Crystal  Case  Functional  Remark  Ground-state C partial charge from intrinsic atomic orbitals [e]
SiO2 on the polar faces of 4H-SiC  C atom (bonded to 1 N at 1.53 Å and 3 Si at 1.95 to 1.98 Å; bonded to the added N; 1.4 Å into the 4H-SiC from the interface at the Si face (0001) of 4H-SiC) at a Si dangling bond (backed by three C) with N in place of the Si (charge +1; spin moment 1 μB; 1.2 Å into the 4H-SiC from the interface at the Si face (0001) of 4H-SiC) in a stack  HSE  one small model of the interface  -0.65